DFT results

With DFT-LDA, we obtain for Ni2MnFe (space group P4/mmm, No. 123) a volume of 10 Å³ per atom. With DFT (r2SCAN), we obtain for In2SnBr2I2 (space group C2/m, No. 12) a volume of 38 Å³ per atom.